## Cmcm SnSe(111) on F-43m ScPtSb(110)
r2SCAN+rVV10 results
work of separation: 1.02 J/m²
shortest distance across: 2.66 Å
interface dipole: 0.14 eV